First-principles data

Task: estimate the r2SCAN+rVV10 result for a cubic Nb(110)/cubic GaN(110) junction.
Answer: shortest distance across 2.32 Å and interface dipole 0.63 eV

Task: estimate the r2SCAN+rVV10 result for a tetragonal WSi₂(001)/HfO₂(100) (Pca2₁) junction.
Answer: shortest distance across 1.72 Å and interface dipole 0.49 eV